Computed values

At the vdW-DF3-opt2 level, CaSn2S3 [I4/mmm] shows a lowest optical phonon at the zone centre (negative if imaginary) of 33.98 cm⁻¹.
At the DFT (PBEsol) level, monoclinic CaMg5Se6 [C2/m] (at 8 gigapascals) shows a calculated band gap of 2.31 eV.
At the hybrid DFT (HSE06) level, CaMn2Bi2 [P21/m] (remark: not the ground state; doubtful: it relaxed to a cell whose proportions differ from the given one's by over 8%) shows a formation energy of -0.39 eV per atom.
At the DFT (PBEsol) level, orthorhombic Be3CdSe2Te2 [Fmm2] shows a longitudinal speed of sound in a polycrystal of 4.490 km/s, a transverse speed of sound in a polycrystal of 2.511 km/s and an elastic Debye temperature of 297.4 K.
At the DFT (r2SCAN) level, tetragonal LaRh2Si2N [I4/mmm] ((100) in-plane biaxial strain of +4.5%) shows a volume of 16.5 Å³ per atom.
According to PET-OMat-S (machine-learned potential), hexagonal V4AuAlC2 [P-6m2] has a shear modulus (Hill average) of 96.28 GPa, a Young's modulus (Hill average) of 242.6 GPa, an elastic constant C11 of 301.5 GPa, an elastic constant C12 of 88.51 GPa, an elastic constant C13 of 111.2 GPa and an elastic constant C33 of 291.4 GPa.
At the r2SCAN+D3(BJ) level, monoclinic ZrSSe [P2_1/m] ((100) in-plane biaxial strain of -0.75%) shows a volume of 24.0 Å³ per atom.
According to MS0, cubic Mg3HgS4 [P-43m] (-0.75% strain applied along the [001] axis) has an energy relative to the unstrained cell of 0.152 meV/atom and a uniaxial stress, positive in tension of -0.249 GPa.
According to DFT (r2SCAN), monoclinic Al4SbN3 [P2_1] (remark: without LO-TO splitting) has a highest zone-center phonon frequency of 912 cm⁻¹.
According to MS1, SnSSe [Cc] has a formation energy of -0.33 eV per atom.
At the optB88-vdW level, cubic ZrPt2Zn [Fm-3m] shows a volume of 16.9 Å³ per atom.
At the r2SCAN+SOC level, rhombohedral La2Ge2Se [R-3m] (at 2 gigapascals) shows a volume of 25.3 Å³ per atom.
At the DFT (PBEsol) level, orthorhombic Ga3AlN4 [Amm2] (+1.5% strain applied along the [001] axis) shows a volume of 11.2 Å³ per atom.
According to RS-DDH, InAlN2 [R3m] has a calculated band gap of 1.84 eV. In experiments on Al0.5In0.5N (alloy, wurtzite, P63mc), the optical gap is 2.56 eV (film, sputtered on sapphire, degenerate n-type 10^20-10^21 cm-3, Burstein-Moss shifted).
At the DFT (PBEsol) level, monoclinic TaW2C2 [C2/m] shows a lattice constant a of 5.266 Å, a lattice constant b of 3.038 Å, a lattice constant c of 7.555 Å, a density of 16.17 g/cm³, a mean distance to the nearest neighbour of 2.132 Å and a mean distance from Ta to its 6 nearest neighbours of 2.205 Å.
According to MACE-MPA-0 (machine-learned potential), tetragonal Mg3Zn2Se5 [I-4m2] (+2% strain applied along the [110] axis) has a volume of 25.9 Å³ per atom.